{"formula": "Zr2Ti3C4N", "sg": "Immm", "xc": "DFT (r2SCAN)", "D(E) averaged from about 0.4 eV below to about 0.4 eV above EF [states/eV per atom]": 0.190, "E_mix (ref. Ti5C4N and Zr5C4N, both Immm) [meV/atom]": 70.31}
{"formula": "tetragonal Cs4KCuO2Se", "sg": "P4/mmm", "case": "iodine-for-selenium substitution (I_Se), 1-in-4 replacement", "xc": "DFT (LDA)", "remark": "doubtful", "net magnetic moment of the simulation cell (spin only) [μ_B]": 0.000, "maximum site-projected spin moment [μ_B]": 0.000}
{"formula": "orthorhombic YbMgGe(100) slab", "sg": "Pnma", "case": "10.8-Å-thick slab", "xc": "DFT-PBEsol", "D(E) averaged from about 0.2 eV below to about 0.2 eV above EF [states/eV per atom]": 2.938}
{"formula": "monoclinic FeCoNiB3", "sg": "Cm", "case": "neutral nickel vacancy (V_Ni) (site 1 of 2), 36-atom supercell", "xc": "DFT (r2SCAN)", "D(E) averaged from about 0.4 eV below to about 0.4 eV above EF [states/eV per atom]": 0.396, "electron spin polarization in an energy window around EF [%]": -5.86, "net magnetic moment of the simulation cell (spin only) [μ_B]": 8.79, "maximum site-projected spin moment [μ_B]": 1.725}
{"formula": "Mn5Si3-type Zr5Si3", "sg": "P6_3/mcm", "case": "indium-for-zirconium substitution (In_Zr) (15-fold site), 1-in-20 replacement", "xc": "optB88-vdW", "remark": "doubtful: it includes the strain energy of another functional's geometry", "substitution energy E_sub [eV]": 1.9}
{"formula": "triclinic Ta10Nb3(010) slab", "sg": "P-1", "case": "10.8-Å-thick slab", "xc": "DFT (r2SCAN)", "surface energy per unit area [J/m2]": 2.8}
{"formula": "In5Ga3Te2Se6", "sg": "Cm", "xc": "r²SCAN+D3(BJ)", "average electron effective mass [m_0]": 0.14}
{"formula": "tetragonal RuIr3(110) slab", "sg": "P4/mmm", "case": "5.7-Å-thick slab", "xc": "mBEEF", "remark": "doubtful: it includes the strain energy of another functional's geometry", "surface energy per unit area [J/m2]": 3.3}
{"formula": "rhombohedral Bi2Se2Te", "sg": "R3m", "case": "2D slab, layer count 1", "xc": "rVV10", "average electron effective mass [m_0]": 0.10}
{"formula": "SnPt3S5Te3", "sg": "P1", "case": "Se substituting for Te (site 3 of 3), 1 in 6", "xc": "optB88-vdW", "remark": "doubtful: it includes the strain energy of another functional's geometry", "substitution energy E_sub [eV]": -0.1}
{"formula": "rhombohedral Cd5Zn2S6Se", "sg": "R3m", "case": "neutral cadmium antisite on the zinc site (Cd_Zn) (next to 4 S), 42-atom host supercell, chemical potentials taken from the elemental phases", "xc": "hybrid DFT (HSE06)", "E_f [eV]": 0.1}
{"formula": "monoclinic Mo3Al8", "sg": "C2/m", "case": "silver-for-aluminum substitution (Ag_Al) (site 4 of 4), 1-in-24 replacement", "xc": "r²SCAN+SOC", "D(E) averaged from about 0.4 eV below to about 0.4 eV above EF [states/eV per atom]": 0.286}
{"formula": "tetragonal Re4FeSi3", "sg": "I4/mcm", "xc": "revTPSS", "remark": "doubtful: it includes the strain energy of another functional's geometry", "formation energy [eV atom⁻¹]": -0.2}
{"formula": "monoclinic Mg3ZnO4", "sg": "Cm", "case": "gold-for-magnesium substitution (Au_Mg) (site 1 of 3), 1-in-12 replacement", "xc": "DD-PBE0", "remark": "doubtful", "calculated width of the largest electronic gap close to EF [eV]": 2.485}
{"formula": "monoclinic MgCdTi2N4", "sg": "Pc", "xc": "hybrid DFT (HSE06)", "theoretical density [g/cm3]": 4.580, "⟨dNN⟩ [angstrom]": 1.975, "lattice parameter along the a axis [angstrom]": 5.325, "b-axis length [angstrom]": 5.786, "unit-cell edge length c [angstrom]": 8.618, "conventional unit-cell parameter β [deg]": 128.0}
{"formula": "TiMo3", "case": "(010) slab, t_film ≈ 9 Å, surface ∥ parent {110}_cubic, outermost Ti → Ta", "xc": "DFT-PBEsol", "vacuum work function [eV]": 4.7}